Task: estimate the optB88-vdW//rev-vdW-DF2 result for an adlayer of PF3 on Co/Si-terminated CoSi(100) (1.17 nm² cell) (remark: not checked against measurements; at best metastable in rev-vdW-DF2; a forced packing, past saturation).
Answer: average adsorption energy per adsorbate at a coverage of 6.0 nm⁻² (negative if bound) -1.32 eV

Q: What does r2SCAN give for an O atom (bonded to 3 Ga; 3.59 Å from the defect) at interstitial H (charge -1; as a hydroxyl; nearest metals Zn at 2.3 Å, Ga at 2.4 Å, Ga at 2.4 Å, In at 2.8 Å and In at 2.9 Å) in non-crystalline In–Ga–Zn oxide with [In]:[Ga]:[Zn] = 2:2:1 (remark: not checked against measurements; a learned potential made the glass; it may ionize in a larger cell; metals trap two of the electrons, and in HSE06 such forms are almost never as stable as charge +1; without the cell's charged background, about 0.2 eV higher per unit of positive charge; with the core hole its sign may differ)?
A: The initial-state O 1s core-level binding energy shift relative to the O average in the defect-free film is 0.40 eV and the initial-state O 1s core-level binding energy shift relative to the same atom in the defect-free structure is -0.15 eV.

Task: estimate the ωB97X-D3(BJ) (ωB97X-V for some structures) result for the reaction MoOCl4(g) + SiHCl3(g) → MoO(SiCl3)Cl3(g) + HCl(g).
Answer: ΔS‡(298 K, 1 bar) relative to separated reactants on the singlet surface -167.8 J/(mol K) and ZPE(TS) − ΣZPE(isolated reactants) for the singlet path -6.1 kJ/mol

Q: What does r2SCAN+rVV10 give for amorphous HfO2 bearing 6.7 OH per nm², with adsorbed WCl5 (intact molecule, surface coverage 0.84 nm^-2) (remark: one small patch, and a learned potential made the glass; a bond of the surface opens)?
A: The total Bader charge summed over the adsorbate atoms, net of nuclear charge is -0.48 e, the vacuum level shift upon adsorption is 0.87 eV and the modulus of the adsorbate's Hirshfeld-projected spin magnetic moment is 1.01 Bohr magnetons.

Task: estimate the HSE06 result for LaNi2Ge2 (space group I4/mmm, No. 139) (DFT-r2SCAN optimised crystal structure).
Answer: mean Fermi velocity vF 6.76 ×10⁵ m/s

Task: estimate the binary-encounter-Bethe (BEB) theory on Hartree-Fock orbitals with an ωB97M-V threshold result for gaseous TeMeCl (name: chloro(methyl)tellurium) (remark: not checked against measurements).
Answer: ionization rate constant Kiz for Maxwellian electrons at Te = 2 eV 6.3e-16 m³/s, ionization rate constant Kiz for Maxwellian electrons at Te = 3 eV 4e-15 m³/s, ionization rate constant Kiz for Maxwellian electrons at Te = 5 eV 2.1e-14 m³/s and ionization rate constant Kiz for Maxwellian electrons at Te = 10 eV 9.3e-14 m³/s

Task: estimate the B3LYP-D4/C-PCM result for the second TS of Si-N bond scission by HF in aqueous solution (Si(NHSiH3)F2-NHSiH3 cluster model of silicon nitride) (3 further explicit waters, etchant at 1 mol/L, associative path; at this point: H transfer).
Answer: r(Si–N_leaving) 1.799 Å and magnitude of the imaginary vibrational frequency 847 cm⁻¹

Task: estimate the r2SCAN+rVV10 result for the reaction Ru(EtCp)2 → C14H17Ru* + H* (by C-H scission; Ru(EtCp)2 = bis(ethylcyclopentadienyl)ruthenium) at a full inhibitor layer of 1,3-dimethylimidazol-2-ylidene (bound by IMe → C5H7N2* + ½ H2; 3.8 per nm²), less one molecule per cell, on bare Ru(0001) surface (in-plane cell area 1.57 nm²).
Answer: Bader net atomic charge of the reacting Ru at the saddle point 0.08 e, Bader net atomic charge of the reacting C at the saddle point -0.24 e and Bader net atomic charge of the reacting H at the saddle point -0.01 e

Task: estimate the r2SCAN+rVV10 result for a capacitor at V = 0 (film: wurtzite AlN (0001), both electrodes: TiN (111) with N termination) (sharp-interface monodomain model, 8 cation planes, TiN (NaCl prototype, Fm-3m) strained to the film's in-plane cell) (remark: not checked against measurements).
Answer: mean out-of-plane polar cation–anion off-centring in the bulk material 0.59 Å

Q: What does r2SCAN give for hydrogen interstitial (H_i) in amorphous In-Zn oxide with In:Zn = 1:5 (q = -1, hydroxyl site: O coordinated by Zn (2.07 Å), Zn (2.10 Å), In (2.20 Å), next O 1.91 Å away from H) (remark: a learned potential made the glass; this method's wavenumbers just missed their lab check)?
A: The harmonic O-H stretching frequency is 3404 cm⁻¹, the d(O–H) is 0.982 Å and the Bader charge on H is 0.60 e.

Task: estimate the transition-state theory on PBE0-D3(BJ) on r2SCAN+rVV10 geometries result for one HF molecule in low-density amorphous SiO2 network (remark: not checked against measurements; the glass is a bond-switching model; may hold only below about 10^4 Pa; uncertain by an order of magnitude or more; a real film may be far more permeable; in some cells one of the path's saddles is unconfirmed, so the barrier may be too low, or a lower path may be missing).
Answer: log10 P (P in mol m⁻¹ s⁻¹ Pa⁻¹, dilute gas, 25 °C, median of 5 cells) -11.8

Q: What does HSE06 on r2SCAN geometries give for an O atom (bonded to 1 Ga and 2 Zn at 1.83 to 2.04 Å) in low-density a-InGaZnO4 (ρ = 4.75 g/cm³) (quenched structure 7, no defects) (remark: such values missed their lab check; a learned potential made the glass)?
A: The ¹⁷O quadrupolar coupling constant C_Q is 4.66 MHz.

Task: estimate the ωB97M-V//ωB97X-D3(BJ) result for the gas-phase silylation TiBr4 + Si2Cl6 → Ti(SiCl3)Br3 + SiBrCl3 (remark: not checked against measurements).
Answer: ΔHr(T = 298 K) 55.9 kJ/mol, Gibbs free energy change for the reaction at 100 °C and 1 bar 51.0 kJ/mol, Gibbs free energy change for the reaction at 200 °C and 1 bar 49.8 kJ/mol, Gibbs free energy change for the reaction at 300 °C and 1 bar 48.6 kJ/mol and Gibbs free energy change for the reaction at 400 °C and 1 bar 47.5 kJ/mol

Q: What does ωB97X-D3(BJ) give for gaseous IrF3(NH2) (name: amidotrifluoroiridium)?
A: The most positive spin population of an individual fluorine atom from Hirshfeld analysis is 0.20 and the Hirshfeld ρ_spin(NH2) is 0.47.

Task: estimate the HSE06 on r2SCAN geometries result for an O atom (bonded to 3 In and 1 Ga at 1.88 to 2.38 Å) in non-crystalline In–Ga–Zn oxide with [In]:[Ga]:[Zn] = 3:1:1 (quenched structure 1, no defects) (remark: such values missed their lab check; a learned potential made the glass).
Answer: ¹⁷O quadrupolar coupling constant C_Q -2.23 MHz

Q: What does HSE06 give for an O atom (bonded to 3 Si at 1.75 to 1.82 Å; 4.5 Å from the defect's centre; 5.1 Å into the amorphous SiO2 from the interface) at an O vacancy (charge +2; 3.3 Å into the amorphous SiO2 from the interface) in a stack of amorphous SiO2 with an orthorhombic Hf0.5Zr0.5O2(100) overlayer (remark: one small model of the interface; the alloy is an ordered stand-in)?
A: The ground-state IAO charge of O is -0.85 e.

Task: estimate the HSE06 result for a regular C-C bond with added H near the interface of SiO2 on the polar faces of 4H-SiC (model 4) (4H-SiC(0001) Si-face/SiO2, interface no. 1, 1.1 Å on the semiconductor side) (remark: one site in one model; the defect moves or rebonds away from this site; the passivant doesn't stay bonded at the defect; not checked against measurements).
Answer: binding energy of H relative to a free H atom (positive if bound), charge state +1 before and after binding 4.00 eV and H binding energy Eb (vs. free atom, positive = bound, EF at the 4H-SiC VBM) 2.93 eV

Q: What does rev-vdW-DF2 with HSE06 band edges give for a B-on-S substitution in 3R-molybdenum disulfide (substitutional 3a site bonded to 3 Mo, mean bond length at the site 2.40 Å, atoms exchanged with the pure elemental phases) (remark: not checked against measurements)?
A: The formation energy with the Fermi level at midgap is 3.42 eV and the ground-state defect charge for EF − EV = Eg/2 is -1 e.

Task: estimate the HSE06 result for an O self-interstitial in ordered Hf0.5Zr0.5O2 (space group Pc, No. 7) (polar orthorhombic phase, Hf and Zr in alternate (001) planes, charge +1, spin 1/2, about C1 symmetry, nucleus: O with 2 Hf at 2.06 to 2.10 Å and 1 Zr at 2.19 Å, 3.4 Å from the atom with the most spin) (remark: this charge is never the stable one).
Answer: oxygen-17 hyperfine interaction tensor eigenvalue closest to zero -0.67 MHz, intermediate-magnitude principal value of the ¹⁷O hyperfine tensor -0.72 MHz, ¹⁷O principal hyperfine coupling constant (largest in magnitude) -12.5 MHz and core correction A1c to the ¹⁷O Fermi-contact hyperfine coupling 3.11 MHz

Task: estimate the RPBE//rev-vdW-DF2 result for the reaction Rh(C2H4)2Cp(g) + 3/2 SiH2Cl2(g) → RhSi(s) + CpH(g) + 1/2 SiCl2(g) + 2 C2H4(g) + 2 HCl(g) (remark: this method missed its lab check, putting depositions too far uphill).
Answer: ΔE_rxn (electronic) 0.50 eV, reaction free energy at 200 °C with each gas at 1 bar -1.67 eV, reaction free energy at 300 °C with each gas at 1 bar -2.10 eV and reaction free energy at 400 °C with each gas at 1 bar -2.52 eV

Q: What does HSE06 at r2SCAN's lattice give for a complex of a F-on-O substitution and H in an interstitial position in hafnon (hafnium silicate) (charge 0, C1 symmetry, local vibrational mode: the 3rd highest of 4, mostly of atoms other than the defect's H and F, in a phonon gap) (remark: its lab check passed, but had no case like this)?
A: The harmonic vibrational frequency (96-site supercell, single k-point) is 854 cm⁻¹.

Task: estimate the ωB97X-D3(BJ) result for gaseous Al(NH2NH)F2.
Answer: permanent dipole moment 4.72 D

Q: What does detailed balance with unit sticking on rev-vdW-DF2 give for SiO(ads) on CoSi2(111) with Si termination (remark: this method missed its lab check on binding energies)?
A: The log10 k_des(200 °C) in s⁻¹ is -8.6, the log10 k_des(300 °C) in s⁻¹ is -4.2 and the log10 k_des(400 °C) in s⁻¹ is -1.1.

Q: What does PBE0-D3(BJ)//ωB97X-D3(BJ) give for the gas-phase dissociation WCl5(NEtMe) → WCl5 + NEtMe (remark: not checked against measurements)?
A: The BDE at 0 K is 2.09 eV.